{"compound": "ZrN", "space_group": "Fm-3m, no. 225", "system": "in biaxial tension in (111), equal strains in the plane, free along its normal", "method": "DFT-r2SCAN", "length of the most stretched Zr–N bond at 10% biaxial strain [Å]": 2.401}